Formula	Symmetry	Theory	Result
monoclinic InSb2S4Cl	C2/m	r²SCAN and r²SCAN+rVV10	electronic permittivity 8.55; ionic permittivity 31.7; refractive index 2.92; birefringence 0.750; reflectance below the gap 0.240; electronic polarisability 33.3 Å³ per formula unit
monoclinic BaBi2Ga2O7	C2	r2SCAN	elastic constant (C11) 105 GPa; elastic constant (C12) 49.7 GPa; elastic constant (C13) 23.9 GPa; elastic constant (C22) 75.8 GPa; elastic constant (C23) 11.1 GPa; elastic constant (C33) 49.0 GPa